Simulation summary

We ran r2SCAN on a neutral Mo-site vacancy in ordered Hf<sub>1.5</sub>Zr<sub>0.5</sub>Mo<sub>0.5</sub>W<sub>0.5</sub>N<sub>3</sub> (R3) (48-atom cell) (remark: doubtful: the cell's symmetry or starting geometry may have kept it from a lower structure) and found that its max. displacement of host atoms is 0.435 Å.